Simulation summary

Calculations on zinc-blende Sn₀.₅Ge₀.₅ with GGA-PBE yield an energy relative to the P2 phase of -137.5 meV per atom.